Computed values

[r²SCAN+rVV10] Sn₅TeSe₄(1 0 0) surface (I4, no. 79), terminated by half a layer of SnTe over SnSe, from the bulk band edges: EA = 3.92 eV
[HSE] La₂Ti₄O₁₁(0 0 1) surface (C2/c, no. 15), terminated by 2 O over LaTiO, from the bulk band edges: EA = 2.34 eV
[r²SCAN] Be₄TeO₇(1 1 0) surface (F4̄3m, no. 216), terminated by half a layer of Be₂O₄ over Be₂TeO₃, from the bulk band edges: EA = 6.17 eV
[HSE] Ba₂SrO₃(101̄0) surface (P3̄m1, no. 164), terminated by BaO over SrO, from the bulk band edges: EA = 0.39 eV
[HSE] PbSe₃(1 0 1̄) surface (P2₁/m, no. 11), terminated by Se over Se and Pb, from the bulk band edges: EA = 4.51 eV
[r²SCAN] SrAg₂GeF₈(0 0 1) surface (P2/m, no. 10), terminated by F over 2 Ag, from the bulk band edges: EA = 3.05 eV
[r²SCAN+rVV10] C₄H₆DyFO₆(0 0 1) surface (C2/m, no. 12), terminated by 2 H over O and 2 O, from the bulk band edges (remark: 4f levels left out): EA = 1.68 eV
[r²SCAN] Ti2Pt2AlSb (I-42d), (101) surface, ending in half a plane of Pt over TiSb, from the bulk band edges: EA = 3.63 eV